Computed values

rev-vdW-DF2 run on Al(C2H5)Cl on the Al/Ru-terminated (110) surface of RuAl finished: shortest Al–Ru bond length between adsorbate and surface = 2.44 Å, shortest bond from adsorbate Al to surface Al = 2.74 Å, shortest Cl–Ru bond length between adsorbate and surface = 2.58 Å, Al-C bond length of the adsorbed species = 2.00 Å, r_max(C–H), adsorbate-internal bonds = 1.13 Å, C–C bond length in the adsorbate = 1.52 Å